Calculated properties

## W4TiN5 (space group P-6m2)
HSE06 results
density of states within about 0.2 eV of the Fermi energy: 0.317 states/eV per atom

## PdCuAl2 (space group Fm-3m)
r2SCAN results
density of states within about 0.2 eV of the Fermi energy: 0.195 states/eV per atom
mean magnitude of the group velocity on the Fermi surface: 12.46 10⁵ m/s
shear modulus (VRH average): 53.42 GPa
Hill Young's modulus EH: 143.8 GPa
C11: 182.0 GPa
C12: 142.5 GPa

## ScPO4 (space group P21/c)
HSE06 results
remark: doubtful: it includes the strain energy of another functional's geometry
heat of formation: -2.62 eV/atom

## VNb₂Pt (space group P4₂/mmc, tetragonal)
PBEsol+SOC results
density of states within about 0.2 eV of the Fermi energy: 1.320 states/eV per atom
maximum spin magnetic moment on a single atom: 0.323 μ_B
largest orbital moment magnitude on any atom: 0.029 μ_B

## MgBeGe₂P₄ (space group I4̄, tetragonal), under biaxial strain of -2.4% in the (001) plane
r2SCANh results
computed band gap: 1.87 eV

## Au₄CuAl (space group Cmmm, orthorhombic)
PBEsol results
volume: 15.6 A^3/atom

## Cs₃RbPd₂Se₄ (space group C2, monoclinic)
vdW-DF3-opt2 results
harmonic average of the effective mass of holes over crystal directions: 1.140 m_e

## HfTiNb₈ (space group Cmmm, orthorhombic), under biaxial strain of +3% in the (010) plane
PBEsol results
density of states within about 0.2 eV of the Fermi energy: 1.483 states/eV per atom
average in-plane stress (σxx + σyy)/2 (tensile > 0): 2.747 GPa

## Ba₂CuIrGe₆ (space group Amm2, orthorhombic)
HSE06 results
heat of formation: -0.46 eV/atom

## KGaSnSeS₃ (space group P1, triclinic)
PBEsol results
static dielectric constant: 8.4

## CaTl₂I₄ (space group C2/m, monoclinic), -1.2% strain applied along the [010] axis
PBEsol results
b lattice parameter: 4.532 Å
density: 5.635 g/cm^3
average nearest-neighbor distance ⟨dNN⟩: 3.167 Å
shortest bond length from I to its first coordination sphere: 3.086 Å
distance from I to its farthest first-shell neighbor: 3.423 Å

## CaPdRhP₂ (space group I4̄m2, tetragonal)
PBEsol results
remark: without LO-TO splitting
highest phonon wavenumber at q = 0 (without LO–TO splitting): 445 cm⁻¹